DFT results

CaF<sub>2</sub> in Fm-3m, substitutional lanthanum impurity at the calcium site (LaCa); DD-RSH-CAM (remark: this charge state isn't settled); d<sub>NN</sub>(La–F) at q = -3 2.52 Å; off-center distance of the La dopant, charge state -3 0.23 Å